DFT results

The reaction O-AlMe(OiPr)* + H2O → O-Al(OH)(OiPr)* + CH4 (co-reactant's ligand exchange; following O-H* + AlMe2(OiPr) → O-AlMe(OiPr)* + CH4; the grafted Al is bonded to two O and one OH of the surface) on hydroxylated monoclinic HfO2(001), with 7.6 bridging OH per nm² (1.06 nm² cell) was studied in r2SCAN+rVV10 (remark: this method missed its lab check on barriers; the barrier may be largely the molecule's release from another site), where its activation energy from the adsorbed state equals 1.13 eV, its transition-state energy relative to the separated reactants equals -0.03 eV and its back-reaction barrier from the surface-bound products equals 1.89 eV.
The etch step (*Ge)SiHCl2 + HCl(g) → *GeH + SiHCl3(g) (HCl breaking the last Si-Ge back bond) on Ge(111):H (1 H per top Ge) (supercell cross-section 1.25 nm²) was studied in HSE06-D3(BJ)//r2SCAN+rVV10 with a ωB97M-V cluster correction (remark: r2SCAN+rVV10 missed its lab check on barriers), where its activation energy from the adsorbed state equals 1.76 eV, its transition-state energy relative to the separated reactants equals 1.55 eV, its energy barrier for the back reaction from the adsorbed product complex equals 2.27 eV and its overall barrier height (greatest energy of any state above any preceding one, desorption steps included) equals 1.76 eV.
The ligand transfer F* + Al(CH3)3 → CH3* + AlF(CH3)2, which hands CH3 to a top In atom (originally bonded to 3 O and 3 F; already with 1 CH3 in place of as many F) on F-terminated bixbyite In2O3(111) (3.4 F nm⁻²) (1.78 nm^2 surface supercell) was studied in rev-vdW-DF2//r2SCAN+rVV10 (remark: r2SCAN+rVV10 missed its lab check on barriers; a higher saddle may lie on the way; other bonds change too; the barrier may be largely the molecule's release from another site; the reagent may bind far more strongly at the surface's O), where its activation energy from the adsorbed state equals 1.22 eV and its overall barrier height with desorption, max(E_j − E_i) for state j after state i equals 2.08 eV.
Within r2SCAN+rVV10, the reaction GaCH3(g) + H* → GaH(CH3)* (insertion in a surface bond) at a surface N atom on AlN (000-1) face covered with adsorbed hydrogen (fractional H surface coverage 0.75, slab supercell with 1.00 nm² surface area per side) (remark: not checked against measurements) is found to have an activation energy from the adsorbed state of 1.06 eV, a transition-state energy relative to the separated reactants of -0.22 eV and a ΔE‡_rev of 1.40 eV.
Within RPBE//r2SCAN+rVV10, the reaction H(g) + NH2* → NH* + H2(g) (abstraction by a radical) at a surface C atom on otherwise H-passivated C(111) diamond surface (next to an H-covered C atom, in-plane cell area 0.88 nm²) (remark: r2SCAN+rVV10 missed its lab check on barriers) is found to have an activation energy from the adsorbed state of 0.21 eV, a transition-state energy relative to the separated reactants of 0.28 eV, a reverse barrier height with respect to the products in their adsorbed state of 0.67 eV and an overall kinetic barrier for reaction and desorption (largest cumulative climb between any state and a later one) of 0.28 eV.
The reaction H2O(g) + CH3* → OH* + CH4(g) (exchange with a surface group; the molecule's H atom bonds to the surface group's C atom, and the rest of the molecule stays on the surface) at a surface In atom on otherwise H-covered InN(0001) (H on three top atoms in four, a neighbouring In bears H, 1.30 nm² cell) was studied in rev-vdW-DF2//r2SCAN+rVV10 (remark: not checked against measurements), where its activation energy from the adsorbed state equals 0.72 eV, its transition-state energy relative to the separated reactants equals -0.20 eV and its reverse barrier height with respect to the products in their adsorbed state equals 0.57 eV.
Within HSE06-D3(BJ)//r2SCAN+rVV10, the ligand transfer F* + Hacac → acac* + HF, which hands acac to a top Al atom (originally bonded to 5 F) on α-AlF3(11-20) (1.39 nm² cell) (remark: r2SCAN+rVV10 missed its lab check on barriers; a lower path may exist; the saddle may be that of another motion) is found to have an activation energy from the adsorbed state of 0.89 eV, a transition-state energy relative to the separated reactants of -1.38 eV and an energy barrier of the back reaction from the adsorbed products of 0.94 eV.
The reaction O-H* + Ga(iPr)3 → O-Ga(iPr)2* + C3H8 (first ligand exchange) on hydroxylated β-Ga2O3(010) with 5.8 terminal and 5.8 bridging OH/nm² (periodic surface cell, 1.37 nm²) was studied in rev-vdW-DF2//r2SCAN+rVV10 (remark: r2SCAN+rVV10 missed its lab check on barriers), where its activation energy from the adsorbed state equals 0.84 eV, its transition-state energy relative to the separated reactants equals -0.31 eV, its reverse barrier height with respect to the products in their adsorbed state equals 1.80 eV and its overall kinetic barrier for reaction and desorption (largest cumulative climb between any state and a later one) equals 0.84 eV.